SnB2O3F2 in P31m by r²SCAN -> optical dielectric constant calculated with r2SCAN 3.32
BaYCuTe3 in Cmcm by r2SCAN+rVV10 (remark: without LO-TO splitting) -> highest-frequency Γ mode without LO–TO splitting 177 1/cm